Compound & Case & Method & Length of the shortest adsorbate-to-surface In-H bond [Å] & Largest change in In-Cl bond length on adsorption [Å] \\
\hline
InCl$_{3}$ at the mono-H-terminated Si(111) surface, one H per topmost Si & coverage 0.87 per nm², intact & r2SCAN+rVV10 & 2.04 & 0.023 \\